Computed values

| crystal | case | functional | remark | result |
|---|---|---|---|---|
| beta-Si3N4 | vacancy–Hf defect pair (Vac(N)–Hf(Si)), charge +3, on the N site with 3 Si at 1.73 Å, atom: Hf with 6 N at 1.98 to 2.94 Å, part of the defect | PBEsol ΔSCF on r2SCAN geometries | such values missed their lab check, which had only other elements; the frozen core may make Hf's shifts 10 to 20% too large | core-level Hf 4f binding-energy shift (relative to Hf on Si's site at charge 0) 2.76 eV |
| m-HfO2(010) sandwiched by Pt(111) electrodes | Hf atom (bonded to 5 O at 1.98 to 2.24 Å and 2 Pt at 3.03 to 3.06 Å; 3.6 Å from the defect's centre; 3.0 Å into the monoclinic HfO2(010) from the electrode's outer plane) at C on O's site (1.3 Å outside the electrode's outer plane) in a stack | r2SCAN ΔSCF | atoms' shifts narrowly missed their lab check; one small model of the interface; atoms move off their sites; the frozen core made Hf's shifts 21% too large in test molecules | core-level Hf 4f binding-energy shift (relative to the same atom without the defect) 0.15 eV |
| o-Hf0.5Zr0.5O2(100) on a-SiO2 | Hf atom (bonded to 5 O at 1.98 to 2.34 Å and 1 H at 1.99 Å; bonded to the added H; 1.3 Å into the orthorhombic Hf0.5Zr0.5O2 from the interface) at an O vacancy with added 2 H (charge -2; 0.1 Å into the amorphous SiO2 from the interface) in a stack | r2SCAN ΔSCF on HSE06 geometries | atoms' shifts narrowly missed their lab check; one small model of the interface; the alloy is an ordered stand-in; the frozen core made Hf's shifts 21% too large in test molecules | core-level Hf 4f binding-energy shift (relative to the mean line inside the orthorhombic Hf0.5Zr0.5O2 without the defect) -1.29 eV |
| amorphous HfO2 film on amorphous InGaZn4O7 | Hf atom (bonded to 5 O at 2.03 to 2.46 Å and 1 N at 2.08 Å; bonded to the added N; 0.3 Å into the amorphous HfO2 from the interface) at an O vacancy with added N (charge -1; 0.9 Å into the amorphous InGaZn4O7 from the interface) in a stack | r2SCAN ΔSCF on HSE06 geometries | atoms' shifts narrowly missed their lab check; one small model of the interface; the frozen core made Hf's shifts 21% too large in test molecules | core-level Hf 4f binding-energy shift (relative to the mean line inside the amorphous HfO2 without the defect) -0.45 eV |
| amorphous HfO2 on monolayer WS2 | Hf atom (bonded to 1 F at 1.91 Å and 6 O at 2.00 to 2.70 Å; bonded to the added F; 3.2 Å into the amorphous HfO2 from the interface) at an O dangling bond (backed by one Hf) with F in place of the O (charge 0; 1.5 Å into the amorphous HfO2 from the interface) in a stack | HSE06 ΔSCF on HSE06+D3(BJ) geometries | atoms' shifts narrowly missed their lab check; one small model of the interface; the frozen core made Hf's shifts 21% too large in test molecules | core-level Hf 4f binding-energy shift (relative to the same atom without the defect) 0.35 eV |
| (001)-oriented monoclinic HfO2 on amorphous SiO2 | Hf atom (bonded to 5 O at 1.89 to 2.25 Å and 1 H at 2.01 Å; bonded to the added H; 1.2 Å into the monoclinic HfO2 from the interface) at interstitial H (charge -1; 0.4 Å into the monoclinic HfO2 from the interface) in a stack | PBEsol ΔSCF on HSE06 geometries | atoms' shifts narrowly missed their lab check; one small model of the interface; the frozen core made Hf's shifts 21% too large in test molecules | core-level Hf 4f binding-energy shift (relative to the mean line inside the monoclinic HfO2 without the defect) -0.54 eV; initial-state part of the Hf 4f shift (relative to the mean line inside the monoclinic HfO2 without the defect) -0.63 eV; final-state (screening) part of the Hf 4f shift (relative to the mean line inside the monoclinic HfO2 without the defect) 0.09 eV |